[r2SCAN+rVV10] Al substituting for Hf at a (011)-oriented head-to-tail 90° domain wall in ferroelectric orthorhombic HfO2 (Pca21), twin variants related by b↔c under (a,c,b), charge q = -1, defect site (0.5, 0.5, 0) referred to the nonpolar parent cell, one defect for every 74 Å² of wall: smallest Al bond length, most stable domain-wall configuration = 1.83 angstrom, AIM charge of Al (Bader partitioning) at its optimal site at the domain wall = 2.59 e, smallest Al bond length, lower-energy domain = 1.91 angstrom, Bader charge on Al in the energetically favoured domain = 2.60 e
[r2SCAN+rVV10] Al in place of Hf paired with a vacancy of O at the 180° domain wall on (100) in polar orthorhombic (Pca21) Hf0.5Zr0.5O2, with the tetragonal pattern kept and the polar layers in register, cations ordered in planes that alternate along c, charge +1, defect at (0, 0, 0) and (0.25, -0.25, 0.25) of the non-polar parent's cell, 3-fold O site, one defect per 51 Å² of wall (remark: the defect changes its form as the wall passes): smallest Al bond length, lower-energy domain = 1.81 angstrom, Bader charge on Al in the energetically favoured domain = 2.59 e
[r2SCAN+rVV10] Al in place of Ti at the head-to-tail 90° domain wall on (101) in tetragonal PbTiO3, charge -1, defect at (0.5, 0.5, 0.5) of the non-polar parent's cell, one defect per 89 Å² of wall: smallest Al bond length, most stable domain-wall configuration = 1.83 angstrom, AIM charge of Al (Bader partitioning) at its optimal site at the domain wall = 2.59 e, smallest Al bond length, lower-energy domain = 1.80 angstrom, Bader charge on Al in the energetically favoured domain = 2.59 e